DFT results

r2SCAN gives an In atom (bonded to 4 O; to 5 O without the defect; 3.42 Å from the defect) at an O vacancy holding one H (charge +1; as H on metal; the missing O was bonded to 2 In and 1 Ga; nearest metals Ga at 1.7 Å, In at 2.1 Å, Zn at 3.3 Å, In at 3.4 Å and In at 3.6 Å) in amorphous InGaZnO4 with a low mass density of 4.75 g cm⁻³ (remark: such values missed their lab check, which had only other elements; a learned potential made the glass; includes a lasting rearrangement of the glass) a ¹¹⁵In C_Q of 234 MHz and an asymmetry parameter η of the electric field gradient tensor of 0.34.

CCSD(T)//ωB97X-D3(BJ) predicts that the gas-phase dissociative ionization e⁻ + MgCl(NHMe) → MgCl⁺ + NHMe + 2 e⁻ (remark: not checked against measurements) has a thermochemical threshold at 0 K of 10.91 eV.

PBEsol on r2SCAN+rVV10 geometries predicts that the 180° domain wall on the (10-10) plane in wurtzite Al0.500Mg0.250Hf0.250N (zigzag inversion domain wall IDB*, one random distribution of the alloying elements, 216 sites in the model) (remark: not checked against measurements) has an EDW of 149 mJ/m² and an average domain wall migration barrier per unit area for a one-step advance of a flat wall of 201 mJ/m².

r2SCAN predicts that interstitial Al in ZrO2 in P42/nmc has a Bader charge on Al for defect charge state q = +3 of 2.58 e and a Bader charge on Al for defect charge state q = +1 of 2.57 e.

transition-state theory on rev-vdW-DF2//r2SCAN+rVV10 gives the reaction PH3(g) + H* → PH2* + H2(g) (exchange with a surface group; the two bonds swap partners) at a surface Ge atom on H-covered Ge(001)-2×1 (2.56 nm² cell) (remark: not checked against measurements) a log10 of the rate in s⁻¹ per unoccupied site for gas-phase reactant at 1 Torr crossing the barrier at 300 °C of -11.9, a log10 of the rate in s⁻¹ per unoccupied site for gas-phase reactant at 1 Torr crossing the barrier at 400 °C of -9.7, a log10 of the rate in s⁻¹ per unoccupied site for gas-phase reactant at 1 Torr crossing the barrier at 500 °C of -8.0 and a log10 k (s⁻¹) for barrier crossing from the adsorbed state, 300 °C of -4.0.

RPBE//rev-vdW-DF2 gives C2H4* dissociation to 2 CH2* on Ir(111) (remark: not checked against measurements) a reaction energy E_rxn, non-interacting separate adsorbates of 0.42 eV.

r2SCAN predicts that N bound to the Al vacancy in scandium trialuminide in Pm-3m, no. 221 (N coordinated by 3 Al and 2 Sc) (remark: not checked against measurements) has an Eb of interstitial N to the vacancy (no ZPE, Eb > 0 for attraction) of 0.70 eV and a vacancy trapping energy of interstitial nitrogen with zero-point correction (positive when trapping is favorable) of 0.69 eV.

HSE06 predicts that a Ge dangling bond bonded to two Si atoms and one Ge atom near the interface between SiO2 and fully relaxed Si0.25Ge0.75(001) (distance from interface 1 into the Si0.25Ge0.75: 0.9 Å) (remark: one site in one model; this method missed its lab check) has an isotropic HFCC (73Ge) of the atom with the largest spin population, charge state 0 of -133.9 MHz.

HISS predicts that DB_Ge (Ge2O back-bond configuration) with added F near the GeO2/Ge(001) interface (distance from interface 1 into the Ge: 0.8 Å) (remark: one site in one model; the site was built around H, so may be tight; a lower structure may be missing; not checked against measurements) has a passivation reaction energy ΔEr (products minus reactants, F2 molecules as the atom reservoir, EF at mid-gap of Ge) of -4.00 eV and a passivation energy with HF, releasing 1/2 H2 (negative if exothermic, Fermi level at Ge midgap) of -0.96 eV.

rev-vdW-DF2 gives the reaction Ru(tmm)(CO)3* → Ru(CH2C(CH)CH2)(CO)3* + H* on Ru/Si-terminated CsCl-type RuSi(110) (tmm: trimethylenemethane) (remark: this method missed its lab check; the barrier may be too low, as DFT didn't follow the whole path) an activation energy from the adsorbed reactant of 0.90 eV and an apparent activation barrier, referenced to the gas-phase reactant of 0.43 eV.

transition-state theory on optB88-vdW//r2SCAN+rVV10 gives tricarbonyl(trimethylenemethane)ruthenium adsorbed on a full inhibitor layer of ethanol (bound by EtOH + OH* → C2H5O* + H2O; 5.4 per nm²) on amorphous Al2O3 with 7.2 OH per nm² (1.11 nm² cell, gas at 10 Pa) (remark: not checked against measurements; one patch of a glass that a learned potential made; the slab has a lower form; with estimated vibrations) a log₁₀ of the equilibrium fractional surface coverage of the undissociated molecule at 250 °C, reactions excluded of -7.2.

ωB97M-V/SMD//B3LYP-D4 predicts that the first transition state in the aqueous cleavage of the Si-H bond of Si(SiH3)(NH2)(OH)-H (a cluster model of silicon with nitrogen) by OH⁻ (3 further explicit waters, etchant at 1 mol/L, associative path; at this point: Si-O forms and H transfer) has a Wiberg bond index (WBI) for the Si-H bond to the departing group of 0.85, a charge of the central Si in Knizia's intrinsic atomic orbital scheme of 1.16 e, a leaving H atom charge (IAO) of -0.23 e and a Wiberg bond index of the forming Si–O bond of 0.15.

r2SCAN+rVV10 gives substitutional defect Ti_S in an unsupported 2H-WS2 sheet one monolayer thick (remark: not checked against measurements) a formation energy when neutral (from hcp Ti and α-S) of 3.14 eV.

PBE0-D3(BJ) on r2SCAN+rVV10 geometries predicts that the reaction Si-O + H2O → Si-OH + H-O of one molecule with one Si-O bond in Na2Si2O5 (amorphous) (scission of one typical 1.63 Å bond, first shell of attacked Si: 4 O, of departing O: 2 Si + 1 Na, O-centered angles involving this bond 117° and 122°) (remark: the same calculation in r2SCAN+rVV10 missed its lab check on reaction energies; a learned potential made the glass; other bonds change too; the search is unsure in glasses with a metal) has an energy of reaction from the separated gas molecule and glass, negative when energetically favored of -0.01 eV.

ωB97M-V//ωB97X-D3(BJ) predicts that the gas-phase dissociation RuCp(SiH3)(CO)2⁺ → RuCp(CO)2 + SiH3⁺ (remark: not checked against measurements) has a dissociation energy at 0 K of 3.35 eV.

r2SCAN+rVV10 gives the reaction MoCl5 → MoCl5* (between the inhibitors) at a full inhibitor layer of 1-hexyne (bound by BuCCH → C6H9* + ½ H2; 5.6 per nm²) on clean TiN(100) surface (surface cell area 1.78 nm²) (remark: not checked against measurements; the inhibitors move aside, over an unknown barrier; the top may be a constrained point on the way into the layer) an ETS − E(separated reactants) of -0.43 eV.

B2GP-PLYP-D3(BJ)//ωB97X-D3(BJ) predicts that the gas-phase dissociative ionization e⁻ + Me2O → OCH3⁺ (rearranged) + CH3 + 2 e⁻ (parent molecule: dimethyl ether) (remark: this method's mean absolute error is over its lab check's limit) has a thermochemical threshold at 0 K of 10.62 eV.

r2SCAN+rVV10 predicts that polar orthorhombic (Pca21) ZrO2 with Ba on 3.12% of the cation sites and compensating vacancies on 1.56% of the O sites ((001) film at +1% biaxial strain, one quasi-random Zr31BaO63 cell) (remark: not checked against measurements) has a calculated band gap (counting any defect levels) of 4.2 eV.

PBEsol + non-self-consistent spin-orbit coupling on rescaled r2SCAN geometries predicts that a freestanding (110) thin film (t = 1.48 nm) of AlIr in Pm-3m, no. 221 (7 ML, T = 300 K, I ∥ [1-10]) (remark: not checked against measurements) has a ballistic conductance per unit width for a Fermi level shift of -0.2 eV of 6.04 G₀/nm, a ballistic conductance per unit width for a Fermi level shift of -0.1 eV of 5.82 G₀/nm, a ballistic conductance per unit width for a Fermi level shift of +0.1 eV of 4.96 G₀/nm and a ballistic conductance per unit width for a Fermi level shift of +0.2 eV of 5.05 G₀/nm.

r2SCAN predicts that the γ-line for a rigid shift of 1/2[1-10] on the (111) plane of zinc sulfide in F-43m, no. 216 (shuffle set, p = 10×10²⁰ cm⁻³) (remark: not checked against measurements) has an unstable stacking fault energy γ_usf with in-plane relaxation also allowed of 834 mJ/m² and a normalized displacement at the GSFE curve maximum, with sideways relaxation also allowed of 0.5.

HSE06 gives a vacancy on the Hf sublattice in hafnon (hafnium silicate) (total spin moment of 0 μB in the 0 charge state and 1 μB in the -1 charge state) (remark: a lower electronic state was found; one charge is never the lowest (negative U); such values missed their lab check) a structural relaxation energy of the q = 0 state from the atomic positions of the q = -1 state of 2.78 eV and a structural relaxation energy of the q = -1 state from the atomic positions of the q = 0 state of 4.58 eV.

LDA predicts that rock salt AlN with compensating vacancies on 2.08% of the cation sites and compensating vacancies on 2.08% of the N sites (Al47N47 periodic cell, no epitaxial constraint, relaxed lattice) (remark: the same calculation in HSE06 missed its lab check) has a calculated band gap (counting any defect levels) of 1.2 eV.

scalar-relativistic ωB97M-V predicts that a two-atom system of uncharged H and La in free space (b = 0 trajectory on the lowest electronic state found, as a function of relative translational energy) (remark: not checked against measurements) has a closest-approach distance at 1 eV of 1.326 Å, a closest-approach distance at 3 eV of 1.230 Å, a closest-approach distance at 10 eV of 1.040 Å, a closest-approach distance at 30 eV of 0.821 Å, a closest-approach distance at 100 eV of 0.573 Å and a closest-approach distance at 300 eV of 0.3724 Å.

r2SCAN on r2SCAN+rVV10 geometries gives the reaction Sr-O + H2O → Sr-OH + H-O of one molecule with one Sr-O bond in SrTiO3 (amorphous) (for one 2.63 Å bond chosen for a low-energy transition state, attacked Sr bonded to 7 O, leaving O bonded to 1 Ti and 3 Sr at 90°, 118° and 145° to that bond) (remark: not checked against measurements; a learned potential made the glass; other bonds change too; the search is unsure in glasses with a metal) a pre-reactive complex energy relative to the separated reactants (free molecule and empty glass) of -0.88 eV.

B2GP-PLYP-D3(BJ)//ωB97X-D3(BJ) predicts that gaseous SiF3(OPh) (name: trifluoro(phenoxy)silane) (remark: not checked against measurements; the ion is at best metastable) has an electron affinity (adiabatic) of -0.38 eV and a negative-ion vertical detachment energy of 2.29 eV.

HSE06 + Boltzmann transport with a constant mean free path predicts that NiTaP2 in Pnma, no. 62 (r2SCAN-relaxed structure, b < a < c) (remark: the same calculation in r2SCAN missed its lab check) has a 295 K Hall concentration (unsigned, from the mean Hall coefficient) of 1.04 ×10²² cm⁻³ and a μ_Hall/ℓ (T = 295 K, MFP ℓ in nm) of 2.37 cm²/(V s).

optB88-vdW//rev-vdW-DF2 gives cyclo-CH2CH2CH2CH2CH2 adsorbed on Rh(211) (remark: the same calculation in rev-vdW-DF2 missed its lab check on binding energies) a harmonic ΔG_ads at 200 °C, 10 Pa of 0.37 eV, a harmonic ΔG_ads at 300 °C, 10 Pa of 0.62 eV and a harmonic ΔG_ads at 400 °C, 10 Pa of 0.86 eV.

rev-vdW-DF2 predicts that the reaction Ru(dmbd)(CO)3* → Ru(CO)3* + dmbd* on Ru(0001) precovered with 0.6 dmbd per nm² (1.59 nm² cell, dmbd: 2,3-dimethylbutadiene) (remark: this method missed its lab check on clean surfaces' barriers; DFT didn't follow the whole path) has an apparent activation barrier, referenced to the gas-phase reactant of -2.37 eV.

r2SCAN+rVV10 gives monoclinic (P21/c) HfO2 with Al on 12.5% of the cation sites and compensating vacancies on 3.12% of the O sites, with the dopants clustered on neighbouring sites (Hf28Al4O62 periodic cell, no epitaxial constraint, relaxed lattice) a lattice angle β of 100 deg and a V per cation of 33.51 Å^3.

LAK on r2SCAN geometries predicts that an O atom (bonded to 3 In and 1 Zn; 2.87 Å from the defect) at interstitial H (charge +1; as a hydroxyl; nearest metals Ga at 2.3 Å, Zn at 2.5 Å, In at 2.7 Å, Ga at 2.7 Å and Zn at 2.8 Å) in In-Ga-Zn oxide (amorphous, 2:1:1 metal atomic ratio) (remark: such values missed their lab check; a learned potential made the glass) has a C_Q(¹⁷O) of 2.17 MHz.

transition-state theory on r2SCAN+rVV10 predicts that the reaction Si-O + H2O → Si-OH + H-O of one molecule with one Si-O bond in compacted SiO2 glass (one bond chosen as representative, 1.63 Å long, coordination 4 O at the attacked Si and 2 Si at the leaving O, angle at that O 131°) (remark: not checked against measurements; the glass is a bond-switching model; other bonds change too; includes the molecule's move from another atom, where it may react more easily; the attacked bond doesn't fully break; no tunnelling or back reaction) has a log10(A/s⁻¹) at 25 °C (ZPE term included in A) of 15.3, a log10 of the first-order rate constant in s⁻¹ at 400 °C for a molecule adjacent to the bond of 1.0, a log10(A/s⁻¹) at 400 °C (ZPE term included in A) of 14.2, a log10 of the first-order rate constant in s⁻¹ at 900 °C for a molecule adjacent to the bond of 6.4 and a log10(A/s⁻¹) at 900 °C (ZPE term included in A) of 14.0.

rev-vdW-DF2 predicts that the decomposition CH3C(O)CHC(CH2)O* → CH3C(O)CHCCH2* + O* over Si-terminated IrSi(011), indexed with b < a < c (remark: this method missed its lab check) has an activation energy from the adsorbed reactant of 1.42 eV.